First-principles data

PbTe (Fm-3m), cleavage on the (111) plane, cut between atomic planes 1.89 Å apart, with Te outermost on one side and Pb on the other by r2SCAN -> unrelaxed E$_{sep}$ (opening δ = 0.15 Å) 0.024 J/m2, unrelaxed E$_{sep}$ (opening δ = 0.3 Å) 0.091 J/m2, unrelaxed E$_{sep}$ (opening δ = 0.45 Å) 0.191 J/m2, unrelaxed E$_{sep}$ (opening δ = 0.6 Å) 0.315 J/m2, unrelaxed E$_{sep}$ (opening δ = 0.8 Å) 0.502 J/m2, unrelaxed E$_{sep}$ (opening δ = 0.97 Å) 0.670 J/m2
the reaction SiHCl3* → SiHCl2* + Cl* on Si-terminated NbSi2(10-12) precovered with 3.9 N(CH3)2 per nm², 1.53 nm² cell by rev-vdW-DF2 (remark: this method missed its lab check on clean surfaces' barriers; the barrier may be too low, as DFT didn't follow the whole path) -> forward activation barrier from the adsorbed reactant 1.29 eV, transition-state energy relative to the gas-phase reactant 0.89 eV
Ce-doped rutile GeO$_{2}$ (P42/mnm) with 2.08% of the Ge sites substituted (7.5×10²⁰ cm⁻³), neutral dopant array, unrelaxed cell (undoped r2SCAN lattice), site symmetry mmm, SOC off by TASK on r²SCAN geometries (remark: not checked against measurements; another form is close in energy, and other methods may prefer it) -> calculated ⟨E⟩ − E$_{v}$ of the impurity band in the bandgap 3.05 eV, calculated bottom of the impurity band in the band gap, measured from the valence band maximum 2.84 eV, calculated upper edge of the in-gap impurity band relative to the VBM 3.19 eV, proportion of in-gap impurity band states occupied by electrons 0.0 %, proportion of the impurity-induced gap states residing on cerium 98 %, degree of localisation of the in-gap impurity band on the atoms neighbouring Ce 2 %
CH$_{3}$NCCH(ads) → CH$_{2}$NCCH(ads) + H(ads) on Al/Cu-terminated θ-CuAl$_{2}$(101) by harmonic transition-state theory on rev-vdW-DF2 (remark: this method missed its lab check on barriers) -> log10 of the rate constant of the forward reaction in s⁻¹ at 200 °C 1.9, log10 of the rate constant of the forward reaction in s⁻¹ at 300 °C 3.9, log10 of the rate constant of the forward reaction in s⁻¹ at 400 °C 5.2, log10 of the backward rate constant in site⁻¹ s⁻¹ at 300 °C and unit coverages 8.1
4H-SiC (P6$_{3}$mc), Nb dopant on a Si site (NbSi), 4H polytype, charge 0, spin 1/2, on the quasi-cubic site of Si, about C1 symmetry, nucleus: Si with 4 C at 1.86 to 1.91 Å, 3.02 Å from the atom with the most spin by HSE06 (remark: not fully relaxed; the isotropic part lacks core polarization) -> ²⁹Si A-tensor principal component of least magnitude -40.1 MHz, median-magnitude eigenvalue of A(²⁹Si) -40.9 MHz, largest-magnitude principal component of A(²⁹Si) -44.6 MHz
hydrogen-terminated silicon (100)-(2×1) with singly capped dimer atoms, modified by adding 5.1 × 10¹⁴ cm⁻² of HF, recoil ejection of H from the surface, H recoil perpendicular to and away from the surface, outermost site, 1 H–Si surface bond, cell area 1.18 nm², 0 K by r²SCAN molecular dynamics (remark: this method missed its lab check on differences between elements' cohesive energies) -> recoil energy threshold 4.23 eV, threshold recoil energy / frozen-atom removal energy 1.10
bixbyite Y$_{2}$O$_{3}$, Cu dopant on an Y site (CuY), Y site, CN = 6 (O), d$_{avg}$ = 2.28 Å, M = 2 μB (q = +2), 1 μB (q = +1) by HSE06 (remark: the same atoms are lower as another defect; from an extrapolated curve; such values missed their lab check) -> E(q = +2, R$_{eq}$ of q = +1) − E(q = +2, R$_{eq}$ of q = +2) 1.06 eV, dimensionless Huang–Rhys coupling constant S for the defect relaxing in charge state +2 from its charge +1 geometry 27
zircon-type ZrSiO$_{4}$, La–La complex (LaZr–LaZr), charge -1, spin 1/2, about Cs symmetry, nucleus: Zr with 8 O at 2.08 to 2.32 Å, 4.53 Å from the atom with the most spin by DD-PBE0 on HSE06 geometries -> C$_{Q}$(⁹¹Zr) -22.4 MHz, Voronoi spin population of the atom -0.005 electrons
clean TiN(100), C atom (in C2H6In; bonded to 3 H and In; one of 2 alike) of the adsorbed product of the step InMe3 → InMe2* + Me*, adsorbed at a surface density of 0.86 × 10¹⁴ per cm² by RPBE ΔSCF on r²SCAN+rVV10 geometries (remark: not checked against measurements; the product may have lower forms) -> ΔBE(C 1s) vs. C bonded to 3 H and In in InMe3(g) (adsorbate-free surface work function added) -2.96 eV
reaction Si3H8* → SiH3SiH2SiH2* + H* on Si-terminated C54-TiSi2(111) precovered with 3.9 (Cp) per nm², periodic surface cell of 1.82 square nanometres by harmonic transition-state theory on optB88-vdW//rev-vdW-DF2 (remark: the same calculation in rev-vdW-DF2 missed its lab check on clean surfaces' barriers; the layer has a lower arrangement that the search missed; the barrier may be too high, as the path starts above the reactants' lowest state; the barrier may be too low, as DFT didn't follow the whole path) -> log10 of the reactive sticking coefficient at 300 °C, neglecting site blocking by the layer -15.0
amorphous phase of In-Ga-Zn-O with 1:2:1 cation stoichiometry, H atom (neighbours Ga at 1.59 Å (which has 4 O); nearest O at 2.64 and 2.69 Å) at an O vacancy holding one H (charge +1; as H on metal; the missing O was bonded to 1 In and 2 Ga; nearest metals Ga at 1.8 Å, In at 2.3 Å, Zn at 2.8 Å, Zn at 2.8 Å and Zn at 3.1 Å) by LAK on r²SCAN geometries (remark: such values missed their lab check, which had only other elements; a learned potential made the glass) -> ²H C_Q 0.069 MHz, electric field gradient asymmetry parameter 0.15
amorphous In2O3, reaction In-O + HCl → In-Cl + H-O of one molecule with one In-O bond, at one 2.33 Å bond picked for a low transition state, with the attacked In bonded to 6 O, and the leaving O to 4 In at angles of 105°, 120° and 134° to the bond, before the molecule comes by r²SCAN+rVV10 (remark: a learned potential made the glass) -> QTAIM charge of the attacked In center 1.94 e, net atomic charge of the leaving O from Bader analysis -1.29 e